DFT results

r²SCAN+U run on Cu2O3V (P-3) finished: cell volume per atom = 10.2 A^3/atom
DFT-r2SCAN run on B2Mo2O9 (Pm) finished: cell volume per atom = 12.7 A^3/atom